crystal  symmetry  measured  theory  result
hexagonal La2O3  -  a = 3.937, c = 6.13 Å (hexagonal), density = 6500 kg/m³  DFT-r2SCAN  unit cell dimension a 3.935 Å; c lattice constant 6.127 Å; mass density 6.584 g cm⁻³; mean distance to the closest neighbouring atom 2.438 Å; average bond length from La to its 7 closest atoms 2.533 Å
Ca4Nb2Se9  P63/m  -  DFT-PBEsol  average electron effective mass 0.56 m_0
triclinic BiNbO4  -  -  SevenNet-l3i5+D3(BJ) (machine-learned potential)  formation energy per atom -2.09 eV atom⁻¹
Al2As5In3  I-4m2  -  PBEsol+D3(BJ)  atomic volume 25.2 A^3/atom